Simulation summary

## ordered In0.5Ga1.5O3 in Cm, electron carriers
r2SCAN + SOC results
thermoelectric power at 900 K and a carrier density of 1e+18 cm⁻³: -461 μV/K
thermoelectric power at 900 K and a carrier density of 1e+19 cm⁻³: -267 μV/K
thermoelectric power at 900 K and a carrier density of 1e+20 cm⁻³: -104 μV/K

## bismuth molybdenum oxide (Bi6MoO12) in R-3, electron carriers
HSE06 + SOC results
thermoelectric power at 900 K and a carrier density of 1e+18 cm⁻³: -739 μV/K
thermoelectric power at 900 K and a carrier density of 1e+19 cm⁻³: -541 μV/K
thermoelectric power at 900 K and a carrier density of 1e+20 cm⁻³: -346 μV/K
thermoelectric power at 900 K and a carrier density of 1e+21 cm⁻³: -164 μV/K

## post-perovskite calcium stannate, p-type conduction
r2SCAN + SOC results
thermoelectric power at 900 K and a carrier density of 1e+18 cm⁻³: 894 μV/K
thermoelectric power at 900 K and a carrier density of 1e+19 cm⁻³: 696 μV/K
thermoelectric power at 900 K and a carrier density of 1e+20 cm⁻³: 498 μV/K
thermoelectric power at 900 K and a carrier density of 1e+21 cm⁻³: 299 μV/K

## sodium lutetium sulfide in R-3m, electron carriers
HSE06 + SOC results
thermoelectric power at 900 K and a carrier density of 1e+18 cm⁻³: -674 μV/K
thermoelectric power at 900 K and a carrier density of 1e+19 cm⁻³: -476 μV/K
thermoelectric power at 900 K and a carrier density of 1e+20 cm⁻³: -281 μV/K
thermoelectric power at 900 K and a carrier density of 1e+21 cm⁻³: -114 μV/K

## zirconium disulfide in R-3m, electron carriers
HSE06 + SOC results
thermoelectric power at 900 K and a carrier density of 1e+18 cm⁻³: -714 μV/K
thermoelectric power at 900 K and a carrier density of 1e+19 cm⁻³: -516 μV/K
thermoelectric power at 900 K and a carrier density of 1e+20 cm⁻³: -321 μV/K
thermoelectric power at 900 K and a carrier density of 1e+21 cm⁻³: -145 μV/K

## chalcopyrite zinc germanium arsenide, p-type conduction
HSE06 + SOC results
thermoelectric power at 900 K and a carrier density of 1e+18 cm⁻³: 602 μV/K
thermoelectric power at 900 K and a carrier density of 1e+19 cm⁻³: 412 μV/K
thermoelectric power at 900 K and a carrier density of 1e+20 cm⁻³: 231 μV/K
thermoelectric power at 900 K and a carrier density of 1e+21 cm⁻³: 99 μV/K

## Li2NbO3 in C2/m, holes
r2SCAN + SOC results
remark: The undoped crystal's own electrons and holes change the coefficient by 10 μV/K or more up to 10¹⁸ per cm³ at 600 K and up to 10¹⁹ at 900 K, and the second set's often at heavier doping and lower temperature too. Those values hang on the gap, and on giving electrons and holes the same relaxation time. r2SCAN usually makes a gap too narrow. HSE06 gives these bands a gap of 1.64 eV
thermoelectric power at 900 K and a carrier density of 1e+18 cm⁻³: 27 μV/K
thermoelectric power at 900 K and a carrier density of 1e+19 cm⁻³: 318 μV/K
thermoelectric power at 900 K and a carrier density of 1e+20 cm⁻³: 380 μV/K
thermoelectric power at 900 K and a carrier density of 1e+21 cm⁻³: 194 μV/K

## strontium nickel carbide (SrNiC2) in Amm2, p-type conduction
r2SCAN + SOC results
remark: The undoped crystal's own electrons and holes change the coefficient by 10 μV/K or more up to 10¹⁹ per cm³ at 300 K, up to 10²⁰ at 600 K and up to 10²¹ at 900 K, and the second set's often at heavier doping and lower temperature too. Those values, of which some even have their sign reversed, hang on the gap, and on giving electrons and holes the same relaxation time. r2SCAN usually makes a gap too narrow. HSE06 gives these bands a gap of 0.51 eV
thermoelectric power at 900 K and a carrier density of 1e+18 cm⁻³: -40 μV/K
thermoelectric power at 900 K and a carrier density of 1e+19 cm⁻³: -34 μV/K
thermoelectric power at 900 K and a carrier density of 1e+20 cm⁻³: 29 μV/K
thermoelectric power at 900 K and a carrier density of 1e+21 cm⁻³: 153 μV/K

## Sr2CaTe3 in P-3m1, electrons
r2SCAN + SOC results
thermoelectric power at 900 K and a carrier density of 1e+18 cm⁻³: -628 μV/K
thermoelectric power at 900 K and a carrier density of 1e+19 cm⁻³: -430 μV/K
thermoelectric power at 900 K and a carrier density of 1e+20 cm⁻³: -237 μV/K
thermoelectric power at 900 K and a carrier density of 1e+21 cm⁻³: -80 μV/K

## strontium aluminum germanide (Sr3Al2Ge4) in C2/m, p-type conduction
r2SCAN + SOC results
remark: The undoped crystal's own electrons and holes change the coefficient by 10 μV/K or more up to 10¹⁹ per cm³ at 300 K, up to 10²⁰ at 600 K and up to 10²⁰ at 900 K, and the second set's often at heavier doping and lower temperature too. Those values, of which some even have their sign reversed, hang on the overlap, and on giving electrons and holes the same relaxation time. r2SCAN can close a real gap. HSE06 gives these bands no gap
thermoelectric power at 900 K and a carrier density of 1e+18 cm⁻³: -15 μV/K
thermoelectric power at 900 K and a carrier density of 1e+19 cm⁻³: -6 μV/K
thermoelectric power at 900 K and a carrier density of 1e+20 cm⁻³: 68 μV/K
thermoelectric power at 900 K and a carrier density of 1e+21 cm⁻³: 79 μV/K

## NaTlO2 in R-3m, electrons
HSE06 + SOC results
thermoelectric power at 900 K and a carrier density of 1e+18 cm⁻³: -472 μV/K
thermoelectric power at 900 K and a carrier density of 1e+19 cm⁻³: -278 μV/K
thermoelectric power at 900 K and a carrier density of 1e+20 cm⁻³: -111 μV/K

## calcium bismuth arsenide (Ca3BiAs) in Pmmn, p-type conduction
HSE06 + SOC results
thermoelectric power at 900 K and a carrier density of 1e+18 cm⁻³: 304 μV/K
thermoelectric power at 900 K and a carrier density of 1e+19 cm⁻³: 430 μV/K
thermoelectric power at 900 K and a carrier density of 1e+20 cm⁻³: 244 μV/K
thermoelectric power at 900 K and a carrier density of 1e+21 cm⁻³: 99 μV/K

## D022 Ga3Nb, p-type conduction
HSE06 + SOC results
thermoelectric power at 900 K and a carrier density of 1e+18 cm⁻³: 6 μV/K
thermoelectric power at 900 K and a carrier density of 1e+19 cm⁻³: 6 μV/K
thermoelectric power at 900 K and a carrier density of 1e+20 cm⁻³: 8 μV/K
thermoelectric power at 900 K and a carrier density of 1e+21 cm⁻³: 30 μV/K

## H-lanthanum borate, p-type conduction
HSE06 + SOC results
thermoelectric power at 900 K and a carrier density of 1e+18 cm⁻³: 715 μV/K
thermoelectric power at 900 K and a carrier density of 1e+19 cm⁻³: 516 μV/K
thermoelectric power at 900 K and a carrier density of 1e+20 cm⁻³: 320 μV/K
thermoelectric power at 900 K and a carrier density of 1e+21 cm⁻³: 142 μV/K

## calcium vanadium oxide (Ca4V2O9) in P-3c1, electron carriers
r2SCAN + SOC results
remark: The electrons are so heavy that they may hop rather than move in bands, which the calculation assumes
thermoelectric power at 900 K and a carrier density of 1e+18 cm⁻³: -866 μV/K
thermoelectric power at 900 K and a carrier density of 1e+19 cm⁻³: -668 μV/K
thermoelectric power at 900 K and a carrier density of 1e+20 cm⁻³: -469 μV/K
thermoelectric power at 900 K and a carrier density of 1e+21 cm⁻³: -270 μV/K

## calcium zinc phosphide (Ca2ZnP2) in Cmc21, electron carriers
r2SCAN + SOC results
thermoelectric power at 900 K and a carrier density of 1e+18 cm⁻³: -582 μV/K
thermoelectric power at 900 K and a carrier density of 1e+19 cm⁻³: -386 μV/K
thermoelectric power at 900 K and a carrier density of 1e+20 cm⁻³: -206 μV/K
thermoelectric power at 900 K and a carrier density of 1e+21 cm⁻³: -95 μV/K

## Ba3O12SrW2Zn2 in R3m, p-type conduction
r2SCAN + SOC results
thermoelectric power at 900 K and a carrier density of 1e+18 cm⁻³: 829 μV/K
thermoelectric power at 900 K and a carrier density of 1e+19 cm⁻³: 631 μV/K
thermoelectric power at 900 K and a carrier density of 1e+20 cm⁻³: 433 μV/K
thermoelectric power at 900 K and a carrier density of 1e+21 cm⁻³: 236 μV/K

## ScRhSi2 in Pnma, holes
r2SCAN + SOC results
remark: The undoped crystal's own electrons and holes change the coefficient by 10 μV/K or more up to 10²¹ per cm³ at 300 K, up to 10²¹ at 600 K and up to 10²¹ at 900 K, and the second set's often at heavier doping and lower temperature too. Those values hang on the overlap, and on giving electrons and holes the same relaxation time. HSE06 gives these bands no gap
thermoelectric power at 900 K and a carrier density of 1e+18 cm⁻³: 9 μV/K
thermoelectric power at 900 K and a carrier density of 1e+19 cm⁻³: 9 μV/K
thermoelectric power at 900 K and a carrier density of 1e+20 cm⁻³: 9 μV/K
thermoelectric power at 900 K and a carrier density of 1e+21 cm⁻³: 10 μV/K

## barium tantalum oxide (Ba2Ta2O7) in Imma, electron carriers
HSE06 + SOC results
thermoelectric power at 900 K and a carrier density of 1e+18 cm⁻³: -631 μV/K
thermoelectric power at 900 K and a carrier density of 1e+19 cm⁻³: -434 μV/K
thermoelectric power at 900 K and a carrier density of 1e+20 cm⁻³: -248 μV/K
thermoelectric power at 900 K and a carrier density of 1e+21 cm⁻³: -103 μV/K

## zinc indium aluminum fluoride (ZnInAlF6) in Imma, p-type conduction
HSE06 + SOC results
remark: The holes are so heavy that they may hop rather than move in bands, which the calculation assumes
thermoelectric power at 900 K and a carrier density of 1e+18 cm⁻³: 824 μV/K
thermoelectric power at 900 K and a carrier density of 1e+19 cm⁻³: 625 μV/K
thermoelectric power at 900 K and a carrier density of 1e+20 cm⁻³: 427 μV/K
thermoelectric power at 900 K and a carrier density of 1e+21 cm⁻³: 224 μV/K

## La4N2STe2 in C2/m, electron carriers
HSE06 + SOC results
thermoelectric power at 900 K and a carrier density of 1e+18 cm⁻³: -614 μV/K
thermoelectric power at 900 K and a carrier density of 1e+19 cm⁻³: -449 μV/K
thermoelectric power at 900 K and a carrier density of 1e+20 cm⁻³: -253 μV/K
thermoelectric power at 900 K and a carrier density of 1e+21 cm⁻³: -72 μV/K

## InF3 in R-3c, electrons
r2SCAN + SOC results
thermoelectric power at 900 K and a carrier density of 1e+18 cm⁻³: -548 μV/K
thermoelectric power at 900 K and a carrier density of 1e+19 cm⁻³: -351 μV/K
thermoelectric power at 900 K and a carrier density of 1e+20 cm⁻³: -167 μV/K

## Ba6S2Se3Te in C2/m, p-type conduction
HSE06 + SOC results
thermoelectric power at 900 K and a carrier density of 1e+18 cm⁻³: 613 μV/K
thermoelectric power at 900 K and a carrier density of 1e+19 cm⁻³: 416 μV/K
thermoelectric power at 900 K and a carrier density of 1e+20 cm⁻³: 226 μV/K
thermoelectric power at 900 K and a carrier density of 1e+21 cm⁻³: 89 μV/K

## Sr3InP3 in Pnma, holes
HSE06 + SOC results
thermoelectric power at 900 K and a carrier density of 1e+18 cm⁻³: 658 μV/K
thermoelectric power at 900 K and a carrier density of 1e+19 cm⁻³: 462 μV/K
thermoelectric power at 900 K and a carrier density of 1e+20 cm⁻³: 272 μV/K
thermoelectric power at 900 K and a carrier density of 1e+21 cm⁻³: 128 μV/K